## LiOsCa2O6 [#225], at 3 GPa
GGA-PBE results
near-Fermi-level density of states (DOS, window half-width ≈ 0.2 eV): 0.416 states/eV per atom

## B2 RuTi
LDA results
near-Fermi-level density of states (DOS, window half-width ≈ 0.2 eV): 0.271 states/eV per atom
⟨vF⟩: 6.799 10⁵ m/s

## ordered IrGe0.25Si0.75 [#146], on the lattice of Co4GeSi3
GGA-PBEsol results
near-Fermi-level density of states (DOS, window half-width ≈ 0.2 eV): 0.070 states/eV per atom

## Nb2WMo2 [I4/mmm], -4.5% uniaxial strain along [100]
LAK results
near-Fermi-level density of states (DOS, window half-width ≈ 0.2 eV): 0.522 states/eV per atom

## TaMoSe4 [P-6m2]
r²SCAN+rVV10 results
near-Fermi-level density of states (DOS, window half-width ≈ 0.2 eV): 0.403 states/eV per atom

## Sr2GaAl2Ge [#25], +1.5% biaxial strain in the (100) plane
PW91 results
near-Fermi-level density of states (DOS, window half-width ≈ 0.2 eV): 0.337 states/eV per atom

## FeNiB [#46], +2.4% biaxial strain in the (001) plane
GGA-PBEsol results
near-Fermi-level density of states (DOS, window half-width ≈ 0.2 eV): 0.766 states/eV per atom
spin polarisation of the electronic states near the Fermi level: -34.02 %
maximum local spin moment: 1.894 Bohr magnetons
mean in-plane stress σ∥ (positive = tensile): 8.747 GPa

## PdPt2Ni [#47], -3.6% uniaxial strain along [010], other dimensions held
LDA results
near-Fermi-level density of states (DOS, window half-width ≈ 0.2 eV): 1.640 states/eV per atom
⟨vF⟩: 2.938 10⁵ m/s
maximum local spin moment: 0.000 Bohr magnetons

## LiAuCuAl [#216]
vdW-DF-C09 results
near-Fermi-level density of states (DOS, window half-width ≈ 0.2 eV): 0.256 states/eV per atom
⟨vF⟩: 11.96 10⁵ m/s

## La2NiSnO6 [#123]
AM05 results
near-Fermi-level density of states (DOS, window half-width ≈ 0.2 eV): 0.176 states/eV per atom
spin polarisation of the electronic states near the Fermi level: 10.22 %

## ordered Si0.5Ge0.25Sn0.25 [#160]
WC results
near-Fermi-level density of states (DOS, window half-width ≈ 0.2 eV): 0.061 states/eV per atom

## Sb2Ga3P5 [I-4m2]
GGA-PBEsol results
near-Fermi-level density of states (DOS, window half-width ≈ 0.2 eV): 0.168 states/eV per atom

## NbWS3Te [#156], +3% biaxial strain in the (0001) plane
LDA results
near-Fermi-level density of states (DOS, window half-width ≈ 0.2 eV): 0.758 states/eV per atom

## A15 Ti3Sb, -1% uniaxial strain along [110]
GGA-PBE results
near-Fermi-level density of states (DOS, window half-width ≈ 0.2 eV): 1.695 states/eV per atom
energy difference ΔE with respect to the unstrained lattice: 0.197 meV/atom
uniaxial normal stress (compression negative): -0.488 GPa

## SiC [#194]
LDA results
near-Fermi-level density of states (DOS, window half-width ≈ 0.2 eV): 0.121 states/eV per atom
ΔE (vs. R3m phase): 737.2 meV/atom

## PtSiCSn [#156], at 9 GPa
LDA results
near-Fermi-level density of states (DOS, window half-width ≈ 0.2 eV): 0.304 states/eV per atom

## CrTi2VC4 [#12], +0.8% biaxial strain in the (100) plane
LDA results
near-Fermi-level density of states (DOS, window half-width ≈ 0.2 eV): 0.493 states/eV per atom

## CaF2-type NiSi2
r²SCAN results
near-Fermi-level density of states (DOS, window half-width ≈ 0.2 eV): 0.272 states/eV per atom
⟨vF⟩: 6.679 10⁵ m/s

## TiNiAl2 [#139]
GGA-PBEsol results
near-Fermi-level density of states (DOS, window half-width ≈ 0.2 eV): 1.060 states/eV per atom
⟨vF⟩: 2.025 10⁵ m/s
maximum local spin moment: 0.000 Bohr magnetons
spin polarisation of the electronic states near the Fermi level: 4.59 %

## SnSeTe [#156]
PBE+D3(BJ) results
near-Fermi-level density of states (DOS, window half-width ≈ 0.2 eV): 0.450 states/eV per atom
⟨vF⟩: 5.810 10⁵ m/s

## Au3In3Sb2 [#25]
GGA-PBE results
near-Fermi-level density of states (DOS, window half-width ≈ 0.2 eV): 0.452 states/eV per atom

## Ag3Zn3Sn2 [#6], +1% biaxial strain in the (010) plane, other dimensions held
r²SCAN+rVV10 results
near-Fermi-level density of states (DOS, window half-width ≈ 0.2 eV): 0.286 states/eV per atom

## ZrMoN2 [#187], at 10 GPa
r²SCAN results
near-Fermi-level density of states (DOS, window half-width ≈ 0.2 eV): 0.464 states/eV per atom
⟨vF⟩: 2.766 10⁵ m/s

## Pb2CGe [P-6m2]
r²SCAN results
near-Fermi-level density of states (DOS, window half-width ≈ 0.2 eV): 0.819 states/eV per atom

## AgCuAl2 [#187], +2% biaxial strain in the (10-10) plane
GGA-PBEsol results
near-Fermi-level density of states (DOS, window half-width ≈ 0.2 eV): 0.255 states/eV per atom
energy difference ΔE with respect to the unstrained lattice: 7.489 meV/atom
mean in-plane stress σ∥ (positive = tensile): 3.835 GPa

## HfN [#194]
GGA-PBEsol results
near-Fermi-level density of states (DOS, window half-width ≈ 0.2 eV): 0.361 states/eV per atom
⟨vF⟩: 5.681 10⁵ m/s

## ordered MnS0.5Se0.5 [#187], at 15 GPa
GGA-PBEsol results
remark: doubtful
near-Fermi-level density of states (DOS, window half-width ≈ 0.2 eV): 0.347 states/eV per atom

## CuS [#131], -1.5% uniaxial strain along [110]
PBE+D4 results
near-Fermi-level density of states (DOS, window half-width ≈ 0.2 eV): 0.385 states/eV per atom
⟨vF⟩: 6.271 10⁵ m/s
energy difference ΔE with respect to the unstrained lattice: -0.041 meV/atom
uniaxial normal stress (compression negative): 0.053 GPa

## B2 RhAl, at 5 GPa
r²SCAN results
near-Fermi-level density of states (DOS, window half-width ≈ 0.2 eV): 0.240 states/eV per atom
⟨vF⟩: 6.201 10⁵ m/s

## SbVTe4 [#187]
r²SCAN results
near-Fermi-level density of states (DOS, window half-width ≈ 0.2 eV): 0.388 states/eV per atom
spin polarisation of the electronic states near the Fermi level: 22.41 %
maximum local spin moment: 1.334 Bohr magnetons

## MnV2RuO6 [#146]
LDA results
near-Fermi-level density of states (DOS, window half-width ≈ 0.2 eV): 0.721 states/eV per atom
spin polarisation of the electronic states near the Fermi level: 68.90 %
maximum local spin moment: 3.713 Bohr magnetons

## PdMoTe4 [#164], at 1 GPa
rev-vdW-DF2 results
near-Fermi-level density of states (DOS, window half-width ≈ 0.2 eV): 0.636 states/eV per atom